GaAl4As2Sb3 (I-4m2), (100) surface, 8.4 Å film by HSE06 -> E_surf 0.6 J m⁻²